| formula | space group | case | theory | remark | result |
|---|---|---|---|---|---|
| KHI2 | I4/mcm | (100) surface, 3.9 Å film | DFT (LDA) | - | electron affinity 1.8 eV |
| orthorhombic SnAg2RaS4 | I222, orthorhombic | (010) face, t_film = 3.6 Å | DFT (r2SCAN) | - | surface formation energy 0.3 J/m² |
| rhombohedral InGeTe3 | R-3, rhombohedral | 2D sheet, 1 layer thick | HSE06+D3 | - | computed min. direct gap 1.662 eV; directional harmonic mean hole mass ⟨1/mh*⟩⁻¹ 0.267 m₀ |
| Zr8Al2C3N3 | P-3m1 | neutral C-on-N antisite (site 1 of 2), 48-atom cell | DFT (r2SCAN) | - | average outward breathing displacement of the defect's nearest neighbours -0.015 Å; maximum atomic displacement in the host lattice 0.037 Å |
| TaRhCu4 | F-43m | - | hybrid DFT (HSE06) | - | density of states within about 0.4 eV of the Fermi energy 0.208 states/eV per atom |
| cubic BiInMg | F-43m, cubic | neutral indium vacancy defect (VIn), 24-atom supercell | DFT (r2SCAN) | - | average outward breathing displacement of the defect's nearest neighbours -0.278 Å; maximum atomic displacement in the host lattice 0.278 Å |
| monoclinic Mo2W3Ta2 | C2/m, monoclinic | neutral antisite tantalum on the tungsten sublattice (TaW) (14-fold site), 28-atom supercell | hybrid DFT (HSE06) | - | density of states within about 0.4 eV of the Fermi energy 0.448 states/eV per atom |
| monoclinic AlScY2N4 | C2/m, monoclinic | strontium-for-yttrium substitution (SrY), on 1 of 8 sublattice sites | DFT (r2SCAN) | - | a-axis length 10.80 Å; lattice parameter b 3.235 Å; c 5.835 Å; mean distance between the dopant and its 6 nearest neighbours 2.527 Å; per-atom volume change ΔV/V0 2.831 % |
| La2PdZn | P21/m | (110) surface, 10.6 Å film | rev-vdW-DF2 | - | density of states within about 0.2 eV of the Fermi energy 1.088 states/eV per atom |
| monoclinic CuLa6Se5 | C2/m, monoclinic | (010) face, t_film = 19.1 Å | HSEsol | doubtful: it includes the strain energy of another functional's geometry | surface formation energy 1.0 J/m² |
| monoclinic Zn3Mg2S4Se | Cm, monoclinic | neutral magnesium vacancy defect (VMg) (next to 3 S and 1 Se), 30 atoms per supercell, pure elements as reference | DFT (PBEsol) | doubtful | E_form 5.4 eV |
| Ag2SiSeTe2 | Cmc21 | (010) surface, 11.1 Å film | DFT (PBEsol) | - | ionization energy 5.1 eV |
| tetragonal CuRbF3 | I4/mcm, tetragonal | (100) face, t_film = 5.9 Å | PBEsol+DMFT | - | largest persistent d-electron local moment in the paramagnet 0.945 μB; instantaneous d-shell moment (maximum over sites) 0.978 μB |
| rhombohedral ZrHfGe2 | R-3m, rhombohedral | neutral hafnium vacancy defect (VHf), 52 atoms per supercell, pure elements as reference | optB88-vdW | doubtful: it includes the strain energy of another functional's geometry | E_form 3.7 eV |
| FePdTe4 | P2/m | - | DFT (r2SCAN) | - | computed VBM–CBM gap 0.0 eV |
| Ga4P3Sb | Cm | - | hybrid DFT (HSE06) | - | computed min. direct gap 1.034 eV |